Calculated properties

When ordered Cd$_{0.5}$Hg$_{0.5}$Se(100) surface (#31) (11.0 Å film) is calculated with DFT (r2SCAN), the electron affinity χ is 4.53 eV.
When a two-dimensional (2D) nanosheet of AsSbSeTe$_2$ (#160) (3 layers) is calculated with PBE+D3(BJ), the electron affinity χ is 4.22 eV.